Simulation summary

Crystal, Space group, System, Functional, Remark, Ballistic conductance per area (across the (001) plane) [×10¹⁵ S/m²], Ballistic conductance per area (across the (110) plane) [×10¹⁵ S/m²], Ballistic conductance per area (across the (111) plane) [×10¹⁵ S/m²]
CaPd3O4, Pm-3n, r2SCAN structure, PBEsol, "it has a gap, or nearly one, in some functional, so may be no metal", 0.0809, 0.0831, 0.0837